scandium zinc aluminum oxide (ScZnAlO4) (R3m) by DFT (PBEsol) -> lowest optical phonon at the zone centre (negative if imaginary) 107.0 cm⁻¹
GaAl3Sb2As2 (Pm), +2% uniaxial strain along [010] by PET-OMat-S (machine-learned potential) -> lowest optical phonon at the zone centre (negative if imaginary) 53.51 cm⁻¹
MgSb2O6 (Cmmm) by DFT (PBE) -> lowest optical phonon at the zone centre (negative if imaginary) 110.7 cm⁻¹
magnesium zirconium titanium oxide (Mg2ZrTiO6) (P4/mmm) by SevenNet-0 (machine-learned potential) -> lowest optical phonon at the zone centre (negative if imaginary) -282.0 cm⁻¹